Calculated properties

## a Si vacancy near the interface of SiO2 on Si(001) under 1.5% biaxial compression, 7.7 Å into the Si from interface 1, at a site bonded to 4 Si
HISS results
remark: one site in one model; shallow levels aren't counted
stable charge with the Fermi level at the VBM of Si: 1 e
stable charge with the Fermi level at the CBM of Si: -2 e